Computed values

Calculations on tetragonal BaCr<sub>2</sub>As<sub>2</sub> (I4/mmm, #139) (double counting: fixed, bands: r2scan, kelvin: 600) with r²SCAN+DMFT at 600 K with a fixed double counting yield a relative DMFT spectral weight of the magnetic ions at the poorer gap edge (taken as 0 for no gap or a gap set by a wide band) of 0.00 %.
Calculations on CoV3O8 (Iba2) with PBEsol+DMFT at 600 K yield a relative DMFT spectral weight of the magnetic ions at the poorer gap edge (taken as 0 for no gap or a gap set by a wide band) of 27 %.